Calculated properties

r2SCAN predicts that Sr2RhPdAl6 (R-3m) has an ε2^inter(3 eV) of 14 and an ε2^inter(5 eV) of 5.2.